We ran r2SCAN on Co5Zn2GaSi2(105) (P4mm) (slab: large) and found that its adsorption energy of H by r2SCAN is -0.71 eV.